CoLiO2 [P4/mmm]; PBEsol; net moment 0.54 μB per atom
MgZnO2 [R3m]; PBE+D3(BJ); volume 12.2 Å³ per atom
In3Pd [Immm]; PBEsol (remark: doubtful); mean Fermi velocity 9.603 10⁵ m/s
InAu2PtGd3 [Pnma]; PBE+U; energy of formation -0.87 eV per atom